compound; symmetry; case; functional; remark; calculated bandgap [eV]; experimental value
triclinic BaI4 (barium iodide); P-1, No. 2; (100)-oriented surface, d_slab = 17.2 Å; r2SCAN+D3(BJ)-ATM; -; 1.79; -
orthorhombic Y6In5Ga intermetallic; Cmmm, No. 65; -; HSE06; -; 0.00; -
monoclinic Pb4CdSe2Te3; Cm, No. 8; -; B1WC; -; 0.99; -
Na3ScBr6; P-31c; (0001) surface, 19.4 Å film; HSE12; -; 4.99; -
orthorhombic La2NiS (lanthanum nickel sulfide); Cmcm, No. 63; (001)-oriented surface, d_slab = 6.2 Å; r2SCAN; -; 0.00; -
Ti2MoGe2; P4/mbm; (100) surface, 13.2 Å film; HSE06; -; 0.00; -
orthorhombic SnGe2 (tin germanide); Cmcm, No. 63; (110)-oriented surface, 8.2 Å slab, dangling bonds saturated with H; HSE06; -; 1.58; -
tetragonal Hf4PdCu intermetallic; P4/mmm, No. 123; (110)-oriented surface, d_slab = 4.5 Å; HSE06; -; 0.00; -
γ-MoC; P-6m2; -; HSE06; -; 0.00; MoC (NaCl type, Fm-3m): band gap 0 eV (a metal, no gap)
cubic Cr4Ru8BeSn3 intermetallic; Pm-3m, No. 221; -; PBEsol; not the ground state; 0.00; -
tetragonal Rh5Cu intermetallic; P4/mmm, No. 123; (110)-oriented surface, d_slab = 7.6 Å; PBEsol; -; 0.00; -
trigonal CsScGeBr6; P312, No. 149; -; PBEsol; -; 2.72; -
tetragonal Mg2Zn2Al intermetallic; P4/mbm, No. 127; -; HSE06; -; 0.00; -
Ba3Pd2Ge4 (barium palladium germanide); -; slab cut parallel to the (110) plane, thickness t ≈ 8 Å (ordered-cell indices), Pt substitution at the outermost Pd sites; rev-vdW-DF2; -; 0.00; -
monoclinic Zr6C3O2(110) surface; C2/m, No. 12; d_slab = 4.7 Å; HSE06; -; 0.00; -
trigonal InGaSe2 (indium gallium selenide); P3m1, No. 156; nanosheet, N = 2 layers; HSE06@PBE; -; 1.75; -